First-principles data

ZrAsBr, Br-site S (S_Br) in a sheet, 1 in every 12 substituted by LDA → substitution energy E_sub 0.93 eV
MoWSTe3 (P3m1) by rVV10 → unit-cell parameter a 3.499 Å, c 13.78 Å
Ga4N3P (P3m1), P-site Si (Si_P), 1 in every 4 substituted by SevenNet-0 (machine-learned potential) → substitution energy E_sub 1.09 eV
MnCs2H3F3 (Fmm2) by revPBE (remark: doubtful: it includes the strain energy of another functional's geometry) → heat of formation -1.34 eV atom⁻¹
AlN (F-43m), (110) surface, 7.7 Å film by PET-OMAD-S (machine-learned potential) → surface energy γ 2.36 J m⁻²
HfSTe (P-6m2), neutral Te antisite on the S site (Te_S), 24 atoms/cell by optB88-vdW → N(E) within ~0.4 eV of E_F 0.482 states/eV per atom
AlMgB4(100) surface (Immm), film thickness 4.6 Å by r2SCAN → work function 4.71 eV
Ga4Al3As7 (Cm), neutral Al vacancy (site 1 of 3), 28-atom cell, from the pure elements by PBE+D3(BJ) (remark: doubtful: it includes the strain energy of another functional's geometry) → ΔE_f 3.40 eV